Calculations on TiMoN₂ [P-6m2] (under biaxial strain of +1.6% in the (0001) plane, other dimensions fixed) with LDA yield a density of states within about 0.2 eV of the Fermi level of 0.383 states/eV per atom, a mean Fermi velocity of 2.052 10⁵ m/s, an energy relative to the unstrained cell of 12.81 meV/atom and a mean in-plane stress, positive in tension of 12.86 GPa.
With r²SCAN, we obtain for CrCo₃Tl₂Se₄ [P-4m2] a density of states within about 0.2 eV of the Fermi level of 0.803 states/eV per atom, a spin polarisation near the Fermi level of 18.28 % and a largest spin moment on one atom of 3.008 μB.